Simulation summary

Calculations on thermal atomic layer deposition of CoSi2 from sequential pulses of Co(Me-amd)2, Si2Cl6 and H2 on the Si-terminated CoSi2(111) surface (doses: 10 Pa for 2 s then 100 Pa for 10 s then 100 Pa for 10 s, with 5 s purges, Me-amd: N,N'-dimethylacetamidinate) with a mean-field microkinetic model on r²SCAN+rVV10//rev-vdW-DF2 (worse than guessing on published processes) (remark: this model missed its lab check; growth from the precursor alone may be false; the precursor already loosens a ligand as it lands; the model has no sink for the precursor's carbon, so any that stays limits growth; the precursor may be bound too weakly, as this method favours another spin; unlimited, CVD-like growth from an endless supply of gas, off the film's composition, with solid C favoured) yield a net Co growth per cycle (200 °C) of 2.3 atoms/nm², a net Si growth per cycle (200 °C) of 0.00 atoms/nm², a net Co growth per cycle (300 °C) of 92 atoms/nm², a net Si growth per cycle (300 °C) of 0.060 atoms/nm², a net Co growth per cycle (400 °C) of 4000 atoms/nm² and a net Si growth per cycle (400 °C) of 0.52 atoms/nm². With a mean-field microkinetic model on optB88-vdW//rev-vdW-DF2 (worse than guessing on published processes), we obtain for thermal ALD of CoSi on Co/Si-terminated CoSi(100) using CoCl2(tmeda) followed by SiH3Cl (doses: 10 Pa for 2 s then 100 Pa for 10 s, with 5 s purges, tmeda: tetramethylethylenediamine) (remark: this model missed its lab check; growth from the precursor alone may be false; the precursor already loosens a ligand as it lands; the model has no sink for the precursor's carbon, so any that stays limits growth; some by-products' volatility is assumed; unlimited, CVD-like growth from an endless supply of gas, off the film's composition, with solid C favoured; the amount may depend on the film's assumed reach) a net Co growth per cycle (400 °C) of 43 atoms/nm² and a net Si growth per cycle (400 °C) of 87 atoms/nm².